a free-standing (010) film of 6 cation layers cut from monoclinic (P21/c) Hf0.5Zr0.5O2, Hf and Zr in alternate planes, with 1 HCl taken up on each face per 27 Å² cell by r²SCAN+rVV10 (remark: not checked against measurements) → diagonal component of the surface stress tensor along the 5.11 Å cell edge (tension positive) -0.67 N/m, in-plane surface stress normal to the 5.11 Å lattice vector (positive = tensile) 0.54 N/m, absolute in-plane shear surface stress parallel to the 5.11 Å cell edge 2.15 N/m